Calculated properties

| compound | space group | system | theory | remark | result | experimental value |
|---|---|---|---|---|---|---|
| Br3Cs2I3V2 | P-3m1 | 2 + 2 superlattice | r2SCAN meta-GGA | not the ground state | density 4.421 g/cm³; avg. NN distance rNN 2.990 Å; cell length a 7.993 Å; unit cell dimension c 13.42 Å; average distance from Br to its 2 nearest neighbors 2.664 Å; average distance from I to its 2 nearest neighbors 2.850 Å | - |
| CdPb3Se4 | C2/m | - | r2SCAN meta-GGA | - | density 7.833 g/cm³; avg. NN distance rNN 2.944 Å; cell length a 14.18 Å; lattice parameter b 4.282 Å; unit cell dimension c 7.448 Å; interaxial angle β in the conventional cell 100.1 degrees | - |
| AlGaCO | P3m1 | 3 + 3 superlattice | GGA-PBEsol | - | density 4.366 g/cm³; avg. NN distance rNN 1.937 Å; cell length a 3.257 Å; unit cell dimension c 15.49 Å; average distance from Ga to its 4 nearest neighbors 1.998 Å; average distance from Al to its 4 nearest neighbors 1.962 Å | - |
| ditungsten nitride | R-3m | - | DFT-LDA | - | density 18.00 g/cm³; avg. NN distance rNN 2.141 Å; cell length a 2.860 Å; unit cell dimension c 14.91 Å; average distance from W to its 3 nearest neighbors 2.141 Å | W2N (cubic, Fm-3m): density = 17.7 g/cm³ |